According to r2SCAN+rVV10, a surface Co atom (bonded to 7 Si, and to Mo of the adsorbate; 0.2 Å below the adsorbate-free surface's top heavy atom) beside reacted MoF6 (split into F4Mo (on Co and Si) and 2 × F (on Si)) on Si-terminated bare CoSi$_{2}$(111) surface (outermost trilayer Si-Co-Si) (at a coverage of 0.91/nm²) (remark: other products may be lower) has a min. Co-Si bond distance of 2.16 angstrom, a maximum Co–Si bond length of 2.70 angstrom and a bond length between surface Co and adsorbate Mo of 2.23 angstrom.